Simulation summary

PBE+D3(BJ) predicts that a sheet of TaAsBr (R3m) (2 layers) (remark: doubtful) has a work function of 3.87 eV.
PBE+D3(BJ) predicts that niobium-site bismuth (BiNb) in NbMoS4 (Pmma) (1/4 substitution) has a substitution energy of 5.53 eV.
DFT-PBE predicts that the (100) surface of tetragonal SrTiO3 (I4/mcm) (11.1 Å film) has a surface energy γ of 0.87 J m-2.
PET-OMAD-S (machine-learned potential) predicts that Mg3HgZn4S8 (R3m) has a G_Hill of 23.06 GPa, a modulus of elasticity (Hill average) of 61.85 GPa, an elastic constant C11 of 100.9 GPa, an elastic constant C12 of 47.02 GPa, an elastic constant C13 of 43.14 GPa and an elastic constant C33 of 115.2 GPa.
DFT-PBE gives the InBP2(11-20) surface (P3m1) (5.5 Å slab) a mean nearest-neighbour (NN) spacing of 2.096 Å, a film thickness measured between the outermost atomic centers of 4.324 Å and a shortest nearest-neighbor distance of 1.907 Å.
PBE+D3(BJ) gives the In2NAs(11-20) surface (P3m1) (7.7 Å slab) (remark: doubtful: it includes the strain energy of another functional's geometry) a surface energy γ of 0.43 J m-2.
DFT (LDA) gives titanium-site antimony (SbTi) in a sheet of TiTe2 (doped with 25% antimony) a density of states within about 0.4 eV of the Fermi energy of 0.489 states/eV per atom.
PET-OMat-S (machine-learned potential) predicts that a neutral vacant silicon site (VSi) in ε-FeSi (P213) (32-atom host supercell, Si-rich regime) has a formation energy of 2.99 eV.
SevenNet-0 (machine-learned potential) predicts that a neutral vacant hafnium site (VHf) in HfTiO4 (P-421m) (vs. pure elements, 24 atoms/cell) has a formation energy of 15.50 eV.
PBE0@PBE gives the GeSiO4(001) surface (P21) (21.4 Å slab) a computed band gap of 5.25 eV.
PET-OMat-S (machine-learned potential) predicts that Hf2ZrTi5N4 (Amm2) has a V/N of 13.7 Å^3/atom.
SevenNet-l3i5 (machine-learned potential) gives indium-site zinc (ZnIn) in Y3In2N5 (R-3m) (1/6 substitution) a substitution energy of 0.41 eV.
PET-MAD-S 1.6 (machine-learned potential) gives MgCd2Hg3Te6 (P3m1) an elastic constant C44 of 7.98 GPa and a Poisson's ratio (Voigt–Reuss–Hill average) of 0.385.
AM05 gives SnSi7C4Ge4 (P3m1) a density of states within about 0.4 eV of the Fermi energy of 0.140 states/eV per atom.
DFT (r2SCAN) gives silicon-site bismuth (BiSi) in rutile-type SiO2 (1/8 substitution) a cell length a of 4.330 Å, a cell parameter along the c axis of 2.780 Å, a mean dopant–neighbour distance over the 6 closest atoms of 2.099 Å and a change in cell volume per atom of 11.38 %.
PBE+D3 gives the (110) surface of CsCl-type RbBr (Pm-3m) (8.6 Å film) an E_vac − E_VBM of 5.23 eV.
HSE06@PBE predicts that neutral antisite zinc on the tellurium sublattice (ZnTe) (site 3 of 3) in Zn5S2Te3 (Cm) (30-site supercell) has a computed largest eigenvalue gap in the neighborhood of the Fermi level of 1.078 eV and a computed E_LUMO − E_HOMO of 1.078 eV.
DFT-PBEsol predicts that a (001) film of PbF2 (thickness of about 8 Å, with substitution of the outermost Pb by Sr) has a computed band gap of 4.48 eV.
DFT-PBE gives Ba3SrTe4 (Pm-3m) (remark: doubtful: it includes the strain energy of another functional's geometry) an energy of mixing ΔE_mix (reference states: BaTe and SrTe, both in space group Fm-3m) of 19.07 meV/atom.
AM05 predicts that a neutral vacant aluminum site (VAl) (next to 3 Al, 3 Cu, 2 Ni and 3 Pt) in PtNiCuAl2 (P3m1) (vs. pure elements, 30 atoms/cell) (remark: doubtful: it includes the strain energy of another functional's geometry) has a formation energy of 3.20 eV.
DFT (r2SCAN) predicts that Al3InO6 (R3) has a reciprocal of the direction-averaged inverse hole effective mass of 2.004 mₑ.
DFT-PBE predicts that the MoPt2-type VPt2(001) surface (Immm) (16.9 Å slab) has a density of states within about 0.2 eV of the Fermi energy of 1.053 states/eV per atom.
PBE+D3(BJ) predicts that MoSe3 (P4/ncc) has a computed band gap of 0.20 eV.
DFT-PBEsol predicts that the InScSe3(11-20) surface (P63/mmc) (6.5 Å slab) has an E_vac − E_VBM of 5.22 eV.